Calculated properties

Cd2SSe (space group R3m), neutral Se vacancy, 28-site supercell, all Δμ = 0 relative to the elemental phases; r²SCAN+rVV10 (remark: doubtful: it includes the strain energy of another functional's geometry); ΔE_f: 3.1 eV
Mo2S3Se (space group P-6m2), neutral S vacancy (site 1 of 3), 36-site supercell, all Δμ = 0 relative to the elemental phases; LDA (remark: doubtful: it includes the strain energy of another functional's geometry); ΔE_f: 3.6 eV
ZrTa2Si6 (space group C222), neutral Ta vacancy, 36-atom cell, from the pure elements; vdW-DF (remark: doubtful: it includes the strain energy of another functional's geometry); ΔE_f: 3.4 eV
LiCuO (space group Cmme), neutral Li-on-Cu antisite, 24-atom cell, from the pure elements; PBE; ΔE_f: -1.7 eV
WO3 (space group P4/nmm), neutral Cu interstitial, 32-atom cell, O-rich; WC (remark: doubtful: it includes the strain energy of another functional's geometry); ΔE_f: 1.3 eV
rhombohedral diantimony triselenide, neutral interstitial Li atom, Se-rich case, periodic cell with 35 atoms; r²SCAN+D4 (remark: doubtful: it includes the strain energy of another functional's geometry); ΔE_f: -1.0 eV
Si2CGe (space group P3m1), neutral Ge vacancy (site 3 of 3), 36-site supercell, all Δμ = 0 relative to the elemental phases; SCAN (remark: doubtful: it includes the strain energy of another functional's geometry); ΔE_f: -0.2 eV
Sn3Ge (space group P-4m2), neutral Sn interstitial, under -1.6% of biaxial strain in the (001) plane, 32-atom cell, Ge-rich; r²SCAN (remark: doubtful: it includes the strain energy of another functional's geometry); ΔE_f: 2.3 eV
Bi5SbTe9, neutral antisite Bi on the Te sublattice (site 7 of 9) in a sheet, 30-site supercell, all Δμ = 0 relative to the elemental phases; PET-OMAD-S (machine-learned potential); ΔE_f: 0.8 eV
scandium orthoaluminate (space group R3c), neutral Sc vacancy, 40-site supercell, all Δμ = 0 relative to the elemental phases; PBE; ΔE_f: 12.5 eV
HfZr3O8 (space group Pmm2), neutral O vacancy (site 4 of 6), 24-site supercell, all Δμ = 0 relative to the elemental phases; PBE; ΔE_f: 5.8 eV
CdZnS2 (space group P3m1), neutral Cd vacancy (site 3 of 4), 48-atom cell, from the pure elements; PET-OMat-S (machine-learned potential); ΔE_f: 3.4 eV
BiSb3Se3Te3 (space group P1), neutral Te vacancy (site 3 of 3), 30-site supercell, all Δμ = 0 relative to the elemental phases; LAK (remark: doubtful: it includes the strain energy of another functional's geometry); ΔE_f: 0.8 eV
cubic La2O3 (space group Ia-3), neutral O interstitial, 40-atom cell, La-rich; PET-OMat-S (machine-learned potential); ΔE_f: 6.2 eV
molybdenum mononitride (space group P6_3/mmc), neutral Mo vacancy (site 2 of 2), Mo-rich case, periodic cell with 32 atoms; LDA (remark: doubtful: it includes the strain energy of another functional's geometry); ΔE_f: 0.9 eV
HfZrTi2W8 (space group P3m1), neutral Ti vacancy (next to 3 Ti, 12 W and 1 Zr), 36-atom cell, from the pure elements; PET-MAD-S 1.6 (machine-learned potential); ΔE_f: 5.8 eV
RuIr6 (space group C2/m), neutral Ir vacancy (next to 11 Ir and 1 Ru), 28-atom cell, Ru-rich; PBEsol; ΔE_f: 2.1 eV
lonsdaleite germanium, neutral Ge vacancy, 36-site supercell, all Δμ = 0 relative to the elemental phases; SevenNet-l3i5 (machine-learned potential); ΔE_f: 1.5 eV; vs experiment: Ge (Fd-3m): vacancy formation energy = 2 eV (from quenched-in acceptor attributed to vacancy, quenching)
rutile-type nickelous fluoride, neutral F vacancy, Ni-rich case, periodic cell with 24 atoms; r²SCAN+rVV10 (remark: doubtful: it includes the strain energy of another functional's geometry); ΔE_f: 2.1 eV
SnSi7 (space group Pm), neutral Si vacancy (site 6 of 14), 32-atom cell, Sn-rich; WC (remark: doubtful: it includes the strain energy of another functional's geometry); ΔE_f: 2.1 eV
SnGeSSe (space group R3m), neutral Ge vacancy, 28-site supercell, all Δμ = 0 relative to the elemental phases; r²SCAN; ΔE_f: 0.3 eV
Zr3C2 (space group R-3c), neutral C vacancy, C-rich case, periodic cell with 30 atoms; PBEsol; ΔE_f: 1.7 eV
Sn2GeSi5 (space group R3m), neutral Sn-on-Ge antisite, 32-atom cell, from the pure elements; MACE-MPA-0 (machine-learned potential); ΔE_f: 0.2 eV
SnSiO4 (space group Cmmm), neutral O vacancy (3-fold site), 24-site supercell, all Δμ = 0 relative to the elemental phases; PBE+D3 (remark: doubtful: it includes the strain energy of another functional's geometry); ΔE_f: 3.3 eV